DFT results

Crystal & Symmetry & measured & Theory & Result \\
\hline
KSrHgSb & F$\bar{4}$3m, No. 216 & - & r²SCAN+rVV10 & volumetric mass density 5.76 g/cc; decomposition energy ΔE$_d$ (compound minus competing phases) 9 meV per atom; cohesive energy (E$_{coh}$) 2.37 eV/atom \\
Zn(OH)2 & P212121 & density 3.05 g/cm³ (288 to 298 K) & r²SCAN+rVV10 & volumetric mass density 3.21 g/cc; decomposition energy ΔE$_d$ (compound minus competing phases) 8 meV per atom; cohesive energy (E$_{coh}$) 3.71 eV/atom \\
MnCuP & P42/mmc & - & r²SCAN+rVV10 & volumetric mass density 5.79 g/cc; decomposition energy ΔE$_d$ (compound minus competing phases) 19 meV per atom; cohesive energy (E$_{coh}$) 4.09 eV/atom \\
LiTlO & P3m1, No. 156 & - & r²SCAN & volumetric mass density 7.76 g/cc; decomposition energy ΔE$_d$ (compound minus competing phases) 112 meV per atom; cohesive energy (E$_{coh}$) 3.37 eV/atom \\
Ag$_3$TaS$_4$ & Pmn2$_1$, No. 31 & - & r²SCAN+rVV10 & volumetric mass density 5.74 g/cc; decomposition energy ΔE$_d$ (compound minus competing phases) 14 meV per atom; cohesive energy (E$_{coh}$) 4.30 eV/atom \\
lithium hexafluorosilicate & P$\bar{3}$1m, No. 162 & Li2SiF6 (hexagonal, P321): density 2.8 g/cm³ & r²SCAN & volumetric mass density 3.20 g/cc; decomposition energy ΔE$_d$ (compound minus competing phases) 29 meV per atom; cohesive energy (E$_{coh}$) 4.81 eV/atom \\
K$_2$SnAs$_2$ & Ibam, No. 72 & - & r²SCAN & volumetric mass density 3.39 g/cc; decomposition energy ΔE$_d$ (compound minus competing phases) 4 meV per atom; cohesive energy (E$_{coh}$) 2.68 eV/atom \\
Os$_3$Sb$_2$As$_4$ & P2$_1$/c, No. 14 & - & r²SCAN & volumetric mass density 11.06 g/cc; decomposition energy ΔE$_d$ (compound minus competing phases) 49 meV per atom; cohesive energy (E$_{coh}$) 4.71 eV/atom \\
TmPdGa$_2$ & Cmcm, No. 63 & - & PBE & volumetric mass density 9.41 g/cc; decomposition energy ΔE$_d$ (compound minus competing phases) -42 meV per atom; electronic DOS g(E$_F$) 0.39 per eV per atom \\
manganese molybdate & Cmcm, No. 63 & MnMoO4 (α, C2/m): density 4.05 g/cm³ (297 K, pycnometry) & PBE & volumetric mass density 4.15 g/cc; cohesive energy (E$_{coh}$) 5.63 eV/atom \\
Ca$_2$Pt$_2$Hg & Immm, No. 71 & - & r²SCAN & volumetric mass density 10.01 g/cc; decomposition energy ΔE$_d$ (compound minus competing phases) -28 meV per atom; cohesive energy (E$_{coh}$) 4.08 eV/atom; electronic DOS g(E$_F$) 0.42 per eV per atom \\
ThPb & P6$_3$22, No. 182 & ThPb (tetragonal, related to α-ThSi2, I41/amd): density 12.51 g/cm³ (X-ray density, X-ray powder diffraction) & r²SCAN & volumetric mass density 11.46 g/cc; decomposition energy ΔE$_d$ (compound minus competing phases) 210 meV per atom; cohesive energy (E$_{coh}$) 4.65 eV/atom; electronic DOS g(E$_F$) 0.84 per eV per atom \\